Calculated properties

Crystal; System; Functional; Remark; Most negative segregation energy among the sites, from the most stable site in bulk Cu (negative = attractive) [eV]
W at the Σ17 (410)[001] symmetric tilt grain boundary in fcc Cu; 1.26 solute atoms per nm²; GGA-PBEsol; the same calculation in r2SCAN missed its lab check; -0.69